Calculated properties

compound & symmetry & case & theory & two-signed S(300 K) [uV/K] \\
\hline
trigonal Li$_2$LaScHg$_2$Sb$_4$ & No. 164 & temperature: 300, bands: hse06, doping: 20 & Boltzmann transport in two models of scattering (r2SCAN's bands fitted to HSE06's, with spin-orbit coupling) & 0.0 \\
orthorhombic Ac$_2$BiO$_2$ & No. 64 & temperature: 300, bands: hse06, doping: 20 & Boltzmann transport in two models of scattering (r2SCAN's bands fitted to HSE06's, with spin-orbit coupling) & -224 \\